Task: estimate the r²SCAN+rVV10 result for the etch step (*Si)2SiF2 + Cl(g) → (*Si)SiClF2 + *Si• (Cl• breaking the Si-Si back bond; once the site has reacted with 1 F2) on Si(100)-(2×1) slab fully F-capped at the dimers, one F per dimer atom (1.18 nm² surface cell) (remark: the path was followed in a higher electronic state).
Answer: r(Si–Cl) for the newly formed bond, product 2.03 Å

Q: What does r²SCAN+rVV10 give for the etch step (*O)2SiF2 + HCl(g) → (*O)SiClF2 + *OH (HCl breaking the Si-O back bond; once the site has reacted with 2 HF) on α-quartz SiO2(0001), fully dehydroxylated, Si–O–Si bridged (1.44 nm² surface cell)?
A: The length of the new silicon–chlorine bond in the reaction product is 2.00 Å and the length of the new oxygen–hydrogen bond in the reaction product is 0.97 Å.